Calculated properties

| crystal | symmetry | system | method | enthalpy of solution of Ca [eV] | ΔH_sol(Ca) at saturation [eV] | volume change per Ca solute atom [Å3] |
|---|---|---|---|---|---|---|
| molybdenum silicide (Mo3Si4) | I4/mmm, tetragonal | single calcium impurity atom | DFT (PBEsol) | 2.62 | 3.03 | 10.8 |